Simulation summary

[r²SCAN] YAuGa (space group P63/mmc): ΔH_f = -0.90 eV per atom
[r²SCAN] Ag2InSn (space group P4/mmm): ΔH_f = 0.09 eV per atom
[PET-MAD-S 1.6 (machine-learned potential)] InTiN2 (space group P4/mmm), 1 + 1 superlattice: ΔH_f = -0.70 eV per atom
[r²SCAN+rVV10] Ag2BaS2 (space group I4/mmm) (remark: doubtful: it includes the strain energy of another functional's geometry): ΔH_f = -1.08 eV per atom
[GGA-PBEsol] Ba4TeS3 (space group Pm-3m): ΔH_f = -1.98 eV per atom
[RPBE] TiAgS2 (space group P-3m1): ΔH_f = -0.78 eV per atom
[PET-OMat-S (machine-learned potential)] Li5Cd2 (space group R-3m): ΔH_f = -0.20 eV per atom
[r²SCAN] RuWTa2 (space group P4/mmm): ΔH_f = -0.32 eV per atom
[r²SCAN+rVV10] NbRuAl2 (space group I-4m2) (remark: doubtful: it includes the strain energy of another functional's geometry): ΔH_f = -0.40 eV per atom
[GGA-PBEsol] scheelite-type CaMoO4 (space group I41/a): ΔH_f = -2.63 eV per atom [expt.: formation enthalpy -369.5 kcal/mol, or -2.671 eV/atom (298 K)]
[r²SCAN] Ni3PdIn2 (space group P-6m2): ΔH_f = -0.09 eV per atom
[MACE-MPA-0 (machine-learned potential)] TaN (space group P63mc) (remark: doubtful: it relaxed to a cell whose proportions differ from the given one's by over 8%): ΔH_f = -0.83 eV per atom [expt.: TaN (phase not stated): formation enthalpy -58.2 kcal/mol (298 K)]